1. trigonal SrCu2GeS4 (No. 154), +3% [11-20] uniaxial strain: SevenNet-l3i5 (machine-learned potential) strain energy per atom 3.525 meV per atom, tension-positive uniaxial stress 1.784 GPa
2. scheelite-type barium tungstate (No. 88), -1.5% isotropic strain within the (001) plane: r²SCAN strain energy per atom 3.082 meV per atom, mean in-plane normal stress in the tension-positive convention -1.782 GPa
3. SnGe2SeTe2 (P-3m1), +3% biaxial strain in the (11-20) plane: PET-MAD-S 1.6 (machine-learned potential) strain energy per atom 13.02 meV per atom, mean in-plane normal stress in the tension-positive convention 2.448 GPa
4. tetragonal CsRbBrI (No. 123), -3% [100] uniaxial strain: optB88-vdW strain energy per atom 1.720 meV per atom, tension-positive uniaxial stress -0.240 GPa
5. orthorhombic WO3 (tungsten trioxide) (No. 60), +1.2% [001] uniaxial strain: PBEsol strain energy per atom 0.046 meV per atom, tension-positive uniaxial stress 0.021 GPa
6. beta-tin (No. 141), shear strain of +2.25% between the [110] and [001] directions: GFN1-xTB (tight binding) strain energy per atom -0.202 meV per atom, shear stress τ -0.205 GPa
7. monoclinic MoSeTe (No. 8), under biaxial strain of -1.5% in the (100) plane, other dimensions fixed: rev-vdW-DF2 strain energy per atom 6.389 meV per atom, mean in-plane normal stress in the tension-positive convention -2.926 GPa
8. ScGe2 (Cmcm), +2.25% shear strain between [100] and [001]: PET-MAD-S 1.6 (machine-learned potential) strain energy per atom 2.138 meV per atom, shear stress τ 1.655 GPa
9. cubic Rb3CrTe4 (No. 217), -1% isotropic strain within the (001) plane: MACE-MPA-0 (machine-learned potential) strain energy per atom 0.661 meV per atom, mean in-plane normal stress in the tension-positive convention -0.241 GPa
10. monoclinic Sn4Se3SC4N4F4 (No. 6), +1.5% isotropic strain within the (001) plane: r2SCAN+rVV10 strain energy per atom 0.802 meV per atom, mean in-plane normal stress in the tension-positive convention 0.506 GPa
11. orthorhombic In2Ga3As5 (No. 44), +3% isotropic strain within the (001) plane: PBEsol strain energy per atom 11.82 meV per atom, mean in-plane normal stress in the tension-positive convention 2.522 GPa
12. Ga2Al2BAs5 (R3m), -3.6% uniaxial strain along [0001], other dimensions held: GFN1-xTB (tight binding) strain energy per atom 12.80 meV per atom, tension-positive uniaxial stress -5.596 GPa
13. trigonal SrTa2O6 (strontium metatantalate) (No. 162), +2.4% isotropic strain within the (10-10) plane: MACE-MPA-0+D3(BJ) (machine-learned potential) strain energy per atom 8.487 meV per atom, mean in-plane normal stress in the tension-positive convention 3.763 GPa
14. chalcopyrite CdSnP2 (I-42d), +3% biaxial strain in the (001) plane: r²SCAN strain energy per atom 10.91 meV per atom, mean in-plane normal stress in the tension-positive convention 2.266 GPa
15. cubic PtLi7 (No. 225), +2% isotropic strain within the (001) plane: LDA strain energy per atom 0.560 meV per atom, mean in-plane normal stress in the tension-positive convention 0.310 GPa
16. tetragonal TiNiZn5 (No. 123), under biaxial strain of +2.4% in the (001) plane, other dimensions fixed: PBEsol (remark: doubtful) strain energy per atom 10.40 meV per atom
17. tetragonal Ti4O5 (No. 87), +3% [001] uniaxial strain: PET-OMAD-S (machine-learned potential) strain energy per atom 11.18 meV per atom, tension-positive uniaxial stress 11.64 GPa
18. Ni5CuGa4 (P4/mmm), -2.4% biaxial strain in the (001) plane: SOGGA (remark: doubtful) strain energy per atom 3.627 meV per atom
19. L12 Pt3Ag (No. 221), +1% uniaxial deformation along [110], cell otherwise fixed: PET-OMAD-S (machine-learned potential) strain energy per atom 1.482 meV per atom, tension-positive uniaxial stress 3.073 GPa
20. monoclinic NaTiSe4 (No. 14), +3% isotropic strain within the (010) plane: r2SCAN+D3(BJ) strain energy per atom 8.049 meV per atom, mean in-plane normal stress in the tension-positive convention 1.741 GPa
21. tetragonal Ta5W3 (No. 123), -1.6% [001] uniaxial strain: PET-OMAD-S (machine-learned potential) strain energy per atom 2.104 meV per atom, tension-positive uniaxial stress -2.482 GPa
22. monoclinic Rh6Pt (No. 12), +1.6% [010] uniaxial strain: PET-OMat-S (machine-learned potential) strain energy per atom 3.088 meV per atom, tension-positive uniaxial stress 4.330 GPa
23. orthorhombic Co6Fe3Al2In (No. 71), -2.25% [100] uniaxial strain: SevenNet-0 (machine-learned potential) strain energy per atom 3.002 meV per atom, tension-positive uniaxial stress -3.508 GPa
24. tetragonal Ti2Pt2InSb (No. 122), -1.2% isotropic strain within the (001) plane: MACE-MPA-0 (machine-learned potential) strain energy per atom 3.134 meV per atom, mean in-plane normal stress in the tension-positive convention -2.085 GPa